transition-state theory on r²SCAN+rVV10 gives the reaction O-H* + Hf(OtBu)4 → O-Hf(OtBu)3* + tBuOH (Hf(OtBu)4 = tetrakis(tert-butoxo)hafnium) at a full inhibitor layer of bis(dimethylamino)dimethylsilane (bound by SiMe2(NMe2)2 + H* → SiC4H12N* + C2H7N; 2.1 per nm²), less one molecule per cell, on amorphous SiO₂ surface with an OH density of 4.1 nm⁻² (1.45 nm² periodic slab, gas held at 10 Pa) (remark: not checked against measurements; crowded by its periodic images; one patch of a glass that a learned potential made; the reference layer relaxed to a lower form; the slab has a lower form; with estimated vibrations) a log10 of the net rate per site in s⁻¹, ignoring competing reactions (150 °C) of 0.1, a log10 of the net rate per site in s⁻¹, ignoring competing reactions (250 °C) of -1.0 and a log10 of the net rate per site in s⁻¹, ignoring competing reactions (350 °C) of -1.7.

HSE06 (relaxed in HSE06) + transition-state theory with r²SCAN prefactors predicts that oxygen vacancy in amorphous indium–gallium–zinc oxide (In:Ga:Zn atomic ratio 1:2:1) (independent structural model 5 with 171 atoms) (remark: a learned potential made the glass; not checked against measurements; corrected for the glass's own relaxation) has an activation energy of the defect's diffusivity (charge +2, 100 to 400 °C) of 1.56 eV and a log10 of the diffusivity's Arrhenius prefactor in cm²/s (charge +2, 100 to 400 °C) of -1.1.

r²SCAN predicts that boron interstitial in amorphous Ti₃₇Al₂₇C₃₆ (relaxation started from the biggest holes in the network, averaged over sites) (remark: a learned potential made the glass) has a magnetic moment of B (at the easiest hop's saddle) of 0.0 μB and a distance from B to its nearest atom (at the easiest hop's saddle) of 1.82 Å.

B2GP-PLYP-D3(BJ)//ωB97X-D3(BJ) gives dissociative electron ionisation of an isolated GeCl₃(OAc) molecule giving neutral GeCl₂(OAc), Cl⁺ and 2 outgoing electrons (remark: not checked against measurements) a thermochemical threshold energy at 0 K of 16.65 eV.

r²SCAN gives an O atom (bonded to 3 In; 2.94 Å from the defect) at an O vacancy (charge +2; the missing O was bonded to 1 In, 1 Ga and 1 Zn; nearest metals Zn at 2.0 Å, In at 2.3 Å, Ga at 2.5 Å, Zn at 3.1 Å and In at 3.3 Å) in amorphous InGaZnO₄ cooled from the melt at 270 K/ps (remark: such values missed their lab check; a learned potential made the glass) a quadrupole coupling C_Q of ¹⁷O of 5.03 MHz and a field-gradient asymmetry η of 0.50.

harmonic transition-state theory on r²SCAN+rVV10//rev-vdW-DF2 gives the splitting of an adsorbed Si₂ molecule into 2 Si adatoms on Ru(0001) (remark: the same calculation in rev-vdW-DF2 missed its lab check on barriers; an adsorbate's atoms are at most weakly bonded to each other) a log10 of the forward rate constant in s⁻¹ (200 °C) of 9.7, a log10 of the forward rate constant in s⁻¹ (300 °C) of 10.2 and a log10 of the forward rate constant in s⁻¹ (400 °C) of 10.5.

HSE predicts that interstitial H near the interface of amorphous HfO2 on amorphous Al2O3 (1.9 Å into the amorphous Al2O3 from interface 2, bonded to 1 O at charge +1, bonded to 2 Hf at charge -1) (remark: one site in one model; its depth differs with its charge; this method missed its lab check; includes rebonding) has a mass-weighted displacement ΔQ between the charge states (+1/-1) of 12.0 amu^½ Å.

ωB97M-V//ωB97X-D3(BJ) predicts that dissociative electron ionisation of an isolated GeH₂FCl molecule giving neutral GeHFCl, H⁺ and 2 outgoing electrons (remark: not checked against measurements) has a thermochemical threshold energy at 0 K of 16.89 eV.

RPBE predicts that interstitial Si in ScSi [Cmcm] (remark: the same calculation in r2SCAN missed its lab check on diffusion in compounds; a lower path may exist) has a migration barrier (along b) of 1.71 eV and an activation energy of diffusion, formation plus migration (along b, stoichiometric crystal at 300 °C) of 4.75 eV.

ωB97M-V//ωB97X-D3(BJ) gives gaseous TiCl⁻ (triplet, anion of: titanium monochloride) (remark: the singlet is spin-contaminated, so the true gap is probably about twice this) an electronic energy of the singlet relative to the triplet of 0.43 eV.

r²SCAN ΔSCF on r²SCAN+rVV10 geometries predicts that a surface Ti atom (bonded to 5 N and H; 0.1 Å below the adsorbate-free surface's top heavy atom) beside intact adsorbed SiHCl3 on clean TiN(100) (coverage = 0.86/nm2) (remark: its lab check passed, but had no case like this; at best metastable, as a reacted form is lower) has a core-level Ti 2p3/2 binding-energy shift (relative to the substrate's own line) of -0.02 eV, an initial-state part of the Ti 2p3/2 shift (relative to the substrate's own line) of 0.05 eV and a final-state (screening) part of the Ti 2p3/2 shift (relative to the substrate's own line) of -0.07 eV.

ωB97X-D3(BJ) predicts that the gas-phase abstraction Ru(C2H5)Cp(CO)2 + NH2 → Ru(C2H4)Cp(CO)2 + NH3 has a reaction entropy at 298 K and 1 bar of 10.5 J/(mol K) and a zero-point contribution to the reaction enthalpy of 1.0 kJ/mol.

rev-vdW-DF2//r²SCAN+rVV10 predicts that the reaction Ru(tmm)(CO)3 → C7H5O3Ru* + H* (by C-H scission; Ru(tmm)(CO)3 = tricarbonyl(trimethylenemethane)ruthenium) at a full inhibitor layer of (dimethylamino)trimethylsilane (bound by SiMe3(NMe2) → SiC5H14N* + ½ H2; 2.0 per nm²) on clean molybdenum (110) surface (supercell area of 1.54 nm²) (remark: not checked against measurements) has a reaction energy (from the separated reactants to the adsorbed products) of -1.15 eV.

LAK on r²SCAN geometries predicts that InAs (F-43m) with Se on 3.12% of the As sites (5.6×10²⁰ cm⁻³) (periodic array of neutral dopants, at the undoped r2SCAN+rVV10 lattice, no spin-orbit coupling) (remark: not checked against measurements) has a shift of the valence band edge on doping (aligned at the host's cores) of -0.064 eV, a spectral weight kept by the valence band edge of 98 %, a share of the valence band edge on Se of 1.3 %, a shift of the conduction band edge on doping (aligned at the host's cores) of -0.080 eV, a spectral weight kept by the conduction band edge of 99 % and a share of the conduction band edge on Se of 1.4 %.

transition-state theory on optB88-vdW//r²SCAN+rVV10 gives the reaction Ta(NtBu)(NMe2)3 → C10H26N4Ta* + H* (by C-H scission; Ta(NtBu)(NMe2)3 = (tert-butylimido)tris(dimethylamido)tantalum) at a full inhibitor layer of aniline (bound by aniline → C6H6N* + ½ H2; 2.0 per nm²) on bare W(110) (1.48 nm² cell, gas at 10 Pa) (remark: not checked against measurements; with estimated vibrations) a Arrhenius activation energy of the reaction from the adsorbed state (250 °C) of 0.43 eV, a log10 of the rate constant of the reaction from the adsorbed state in s⁻¹ (250 °C) of 5.0, a log10 of the reverse rate constant in s⁻¹ (250 °C) of 5.9 and a log10 of the reaction probability per collision (250 °C) of -3.7.

B2GP-PLYP-D3(BJ)//ωB97X-D3(BJ) predicts that neutral loss of CF₃ on electron ionization of gaseous PH(CF₃) (products: PH⁺ + CF₃ + 2 e⁻) (remark: not checked against measurements) has a thermochemical threshold energy at 0 K of 12.81 eV.